r2SCAN predicts that ordered Hg₀.₅Zn₀.₅S₀.₇₅Te₀.₂₅ (space group P4mm) has an energy of formation of -0.27 eV/atom.
PBEsol gives PbHg₃S₃Te (space group R3m) an energy of formation of -0.14 eV/atom.
rVV10 gives C₄H₁₂CdI₂N₄S₄ (space group Fdd2) an energy of formation of -0.25 eV/atom.
r2SCAN predicts that Pb4Cd4S7Se (space group P3m1) has an energy of formation of -0.61 eV/atom.
vdW-DF2 gives PbCu₃InS₄ (space group Ama2) (remark: doubtful: it includes the strain energy of another functional's geometry) an energy of formation of -0.37 eV/atom.
LDA gives Cu₂Zn₃Ga₃ (space group R32) an energy of formation of 0.00 eV/atom.
r2SCAN gives LaCd₂SiN (space group Cmcm) an energy of formation of -0.35 eV/atom.
r²SCAN-L predicts that CrWPt₆ (space group P6̄m2) has an energy of formation of -0.21 eV/atom.
r2SCAN predicts that ZnNbF₆ (space group Fm3̄m) has an energy of formation of -2.93 eV/atom.
PBEsol predicts that Zn3InFeO6 (space group R3m) has an energy of formation of -1.46 eV/atom.
HSE06 gives Fe2CoNi4 (space group Imm2) (remark: doubtful: it includes the strain energy of another functional's geometry) an energy of formation of -0.09 eV/atom.
Experimentally, FeSi (P213) has a formation enthalpy of -76.9 kJ/mol (298 K). PBEsol predicts that iron monosilicide (space group P6/mmm) has an energy of formation of -0.41 eV/atom.
vdW-DF2 gives CdHg₃BeTe₅ (space group R3m) an energy of formation of -0.08 eV/atom.
LDA predicts that Al5Ga3N4As4 (space group Cm) (remark: doubtful: it includes the strain energy of another functional's geometry) has an energy of formation of -0.42 eV/atom.
r2SCAN predicts that SrInAs (space group P6̄m2) has an energy of formation of -0.70 eV/atom.
r²SCAN+rVV10 predicts that Hf₄Pt₄TlInSb₂ (space group I4̄) has an energy of formation of -0.97 eV/atom.